First-principles data

Within DFT-r2SCAN, GaAlSe3 [#8] is found to have a density of 4.37 g/cm³, an energy above competing phases of 8 meV/atom and a cohesive energy of 3.65 eV/atom. The (101) face of lithium orthovanadate (Li3VO4) [#121] was studied in DFT-r2SCAN, where its surface energy equals 0.82 J/m². The (101) face of silicon dichloride (SiCl2) [#62] was studied in r2SCAN+rVV10, where its surface energy equals 0.09 J/m². Within DFT-r2SCAN, Ta2S [#57] is found to have a shear modulus of 78 GPa and a Young's modulus of 202 GPa. Within DFT-r2SCAN, Zr20Cd7Ga5N12 [P3m1] is found to have a volume of 16.2 Å³ per atom. AuVO3 [Pnma] was studied in DFT-r2SCAN, where its density equals 4.86 g/cm³, its energy above competing phases equals 94 meV/atom and its cohesive energy equals 4.99 eV/atom. Within DFT-r2SCAN, RbCuF3 [Pm-3m] is found to have a magnetic moment of 0.20 μB per atom. The (21-31) surface of Hf3TaWSi3N [P-31m] was studied in DFT-PBEsol, where its surface energy equals 2.64 J/m². Within the study of doping limits (r2SCAN, against HSE06's band edges), BaHf15O31 [P1] is found to have a n-type doping limit below the conduction-band bottom of 0.57 eV and a p-type doping limit above the valence-band top of 3.45 eV. Within DFT-r2SCAN, Ti2GeN [#194] is found to have a shear modulus of 95 GPa and a Young's modulus of 242 GPa. MgB2C2(001) surface [#17] was studied in DFT-r2SCAN (remark: on (001), C next to Mg, H to C), where its energy of CH4's fragments side by side in r2SCAN equals -0.28 eV. Within DFT-r2SCAN, Li4MgSb2(0001) surface [#166] is found to have an adsorption energy of whole H2 in r2SCAN of -0.06 eV.